Simulation summary

When ordered YAl₀.₅Ga₀.₅N₂ [C2/m, #12] is calculated with DD-RSH-CAM, the calculated E_g is 2.35 eV.

When LaCuSn₃ intermetallic [I4mm, #107] is calculated with HSE06 hybrid DFT, the calculated E_g is 0.00 eV.

When sodium strontium thallium chloride (NaSrTlCl₆) [P312, #149] is calculated with mTASK (remark: doubtful), the hole effective mass m_h* harmonically averaged over directions is 2.517 m0.

When ordered In₀.₂₅Ga₀.₂₅Al₀.₅N [P4̄2m, #111] ((110)-plane biaxial strain: +0.8%) is calculated with r2SCAN meta-GGA, the lattice constant a is 4.566 Å, the cell length c is 4.594 Å, the ρ is 5.107 g cm⁻³, the ⟨d_NN⟩ is 1.949 Å, the shortest Ga nearest-neighbour distance is 1.981 Å and the maximum first-shell bond length around gallium is 1.985 Å.